Calculated properties

Q: What does RPBE give for a Si₂Ge≡Ge• centre near the SiO2/relaxed Si0.25Ge0.75(001) interface (0.9 Å into the Si0.25Ge0.75 from interface 1, total charge 0, reaction: Ge-H → bare Ge + H on a nearby anion) (remark: one path at one site in one model; the same calculation in HSE06 missed its lab check)?
A: The ETS − EIS is 1.84 eV, the activation energy of the reverse reaction is 0.15 eV and the reaction energy is 1.68 eV.

Task: estimate the DFT (r2SCAN) result for an O vacancy near the interface of SiO2 on the polar faces of Al0.25Ga0.75N (1.1 Å into the amorphous SiO2 from interface 2, the N face, (000-1), of Al0.25Ga0.75N against SiO2, total charge +1, reaction: Si-H-Si → Si-Si + H on a nearby anion) (remark: one path at one site in one model; not checked against measurements).
Answer: ETS − EIS 2.75 eV, activation energy of the reverse reaction 1.50 eV and reaction energy 1.25 eV